r2SCAN+rVV10 predicts that rhombohedral Na$_{2}$SrGeI$_{6}$ in R3, no. 146 has an electrons per atom (filled shells, Ge 4s) of 2.0, a band centre from the valence band top (filled shells, Ge 4s) of -6.16 eV, an electrons per atom (filled shells, Ge 4p) of 1.8, an electrons per atom (filled shells, I 5p) of 5.5 and a band centre from the valence band top (filled shells, I 5p) of -1.34 eV.